| Formula | Symmetry | System | Functional | Remark | Defect formation enthalpy ΔHf [eV] |
|---|---|---|---|---|---|
| silicon | C2/m | neutral lattice vacancy (VSi) (site 2 of 4), supercell size: 48 atoms, reference: pure elements | PBE | doubtful | 3.63 |
| Hg2ZnTeS2 | Cm | neutral Zn interstitial, 30-atom cell, from the pure elements | PBE | - | 1.02 |
| Ga₈Se₅S₃ | Cm | neutral missing Se atom (VSe) (site 2 of 5), supercell size: 32 atoms, reference: pure elements | PBE+D3(BJ) | - | 2.74 |
| α-Si3N4 | P31c | neutral N vacancy (site 1 of 4), 28-atom cell, Si-rich | PBEsol | - | 3.46 |
| 3C-aluminum nitride | - | neutral missing N atom (VN), supercell size: 54 atoms, chemical potential limit: Al-rich | MACE-MPA-0 (machine-learned potential) | - | 2.39 |
| AlInCu₂O₄ | R3̄m | neutral Li interstitial defect (Liᵢ), supercell size: 32 atoms, reference: pure elements | vdW-DF-cx | doubtful: it includes the strain energy of another functional's geometry | 0.11 |
| IrBa₂O₄ | I4/mmm | neutral interstitial Ba (Baᵢ), supercell size: 35 atoms, reference: pure elements | r2SCAN | doubtful | 1.92 |
| CrV₄Ta | F4̄3m | neutral Cr on the vanadium site (Cr_V), supercell size: 24 atoms, reference: pure elements | PET-OMat-S (machine-learned potential) | - | -0.11 |